SCAN predicts that WPd3 [I4/mmm] (+1% uniaxial strain along [110]) has a D(E) averaged from about 0.2 eV below to about 0.2 eV above EF of 0.601 states/eV per atom and an average Fermi velocity of 4.287 10⁵ m/s. DFT-LDA predicts that TaNi₆In [P4/mmm] has a D(E) averaged from about 0.2 eV below to about 0.2 eV above EF of 0.177 states/eV per atom. BEEF-vdW gives BaLaCu₂Ge₂ [P4mm] a D(E) averaged from about 0.2 eV below to about 0.2 eV above EF of 0.514 states/eV per atom. BEEF-vdW gives LaBiRuAlO6 [R3] (at 6 GPa) a D(E) averaged from about 0.2 eV below to about 0.2 eV above EF of 0.451 states/eV per atom, a spin polarization near EF of -94.87 % and a maximum local spin moment of 0.730 μ_B. rev-vdW-DF2 predicts that Au₃Ag₂ [Immm] has a D(E) averaged from about 0.2 eV below to about 0.2 eV above EF of 0.265 states/eV per atom. r2SCAN meta-GGA gives Ta₂Zr₂GeSi [P4mm] (at the lattice parameters of Ta₂V₂GeSi) a D(E) averaged from about 0.2 eV below to about 0.2 eV above EF of 0.497 states/eV per atom. revTPSS gives SrTiSb [I4/mmm] (on the lattice of SrScSb) a D(E) averaged from about 0.2 eV below to about 0.2 eV above EF of 0.755 states/eV per atom, a spin polarization near EF of 61.92 % and a maximum local spin moment of 1.365 μ_B. HSE06 hybrid DFT predicts that ScTaC₂ [R3m] has a D(E) averaged from about 0.2 eV below to about 0.2 eV above EF of 0.114 states/eV per atom. r2SCAN+SOC gives Rb2NaZnF6 [Fm-3m] (on the lattice of K2NaZnF6) (remark: doubtful: the average over energy may be far from the value at the Fermi level itself, and can even change the other way) a D(E) averaged from about 0.2 eV below to about 0.2 eV above EF of 0.842 states/eV per atom. rev-vdW-DF2 predicts that Nb3Se2Te4 [P3m1] has a D(E) averaged from about 0.2 eV below to about 0.2 eV above EF of 1.055 states/eV per atom. AM05 gives TiPtCuIn [F-43m] (on the lattice of TiNiCuIn) a D(E) averaged from about 0.2 eV below to about 0.2 eV above EF of 0.358 states/eV per atom and an average Fermi velocity of 2.858 10⁵ m/s. DFT-LDA gives LaCuPdIn [R3m] a D(E) averaged from about 0.2 eV below to about 0.2 eV above EF of 0.731 states/eV per atom and an average Fermi velocity of 4.363 10⁵ m/s. optB88-vdW gives Nb6MoSn [Pm-3] (remark: doubtful) a D(E) averaged from about 0.2 eV below to about 0.2 eV above EF of 0.699 states/eV per atom. PBEsol+SOC predicts that Co₅As [Cmmm] has a D(E) averaged from about 0.2 eV below to about 0.2 eV above EF of 1.028 states/eV per atom, a maximum local spin moment of 1.401 μ_B and a highest atom-resolved orbital moment mL in absolute value of 0.053 μ_B. HSEsol gives YZn₂Al [R3̄m] a D(E) averaged from about 0.2 eV below to about 0.2 eV above EF of 0.409 states/eV per atom and an average Fermi velocity of 7.730 10⁵ m/s. PBEsol+U predicts that Gd₂B [R3̄m] has a D(E) averaged from about 0.2 eV below to about 0.2 eV above EF of 0.980 states/eV per atom, an average Fermi velocity of 2.647 10⁵ m/s, a spin polarization near EF of -11.42 % and a maximum local spin moment of 7.102 μ_B. optB86b-vdW predicts that Ta₂Nb₂Pt [Cm] has a D(E) averaged from about 0.2 eV below to about 0.2 eV above EF of 0.813 states/eV per atom. AM05 gives A15 V3Ge [Pm-3n] a D(E) averaged from about 0.2 eV below to about 0.2 eV above EF of 1.511 states/eV per atom. DFT (PBEsol) predicts that Ba₂AuCu [R3m] (uniaxially strained by -1.2% along [11̄00]) has a D(E) averaged from about 0.2 eV below to about 0.2 eV above EF of 0.672 states/eV per atom, an average Fermi velocity of 3.518 10⁵ m/s, a strain energy Es of 0.634 meV/atom and a uniaxial stress (+ tensile, − compressive) of -0.442 GPa. TASK gives CuAg2SnSe4 [I-4] a D(E) averaged from about 0.2 eV below to about 0.2 eV above EF of 0.558 states/eV per atom. rMS-RPBEl gives Ta₂NbRu [Fm3̄m] a D(E) averaged from about 0.2 eV below to about 0.2 eV above EF of 0.626 states/eV per atom and an average Fermi velocity of 4.802 10⁵ m/s. HISS predicts that PdCuNiSn₂ [P3m1] has a D(E) averaged from about 0.2 eV below to about 0.2 eV above EF of 0.224 states/eV per atom. AM05 predicts that Zr₂CuAl [I4/mmm] has a D(E) averaged from about 0.2 eV below to about 0.2 eV above EF of 0.765 states/eV per atom and an average Fermi velocity of 4.037 10⁵ m/s. HSE06+D3(BJ) gives Zr3Se2Te4 [P-3m1] a D(E) averaged from about 0.2 eV below to about 0.2 eV above EF of 0.210 states/eV per atom.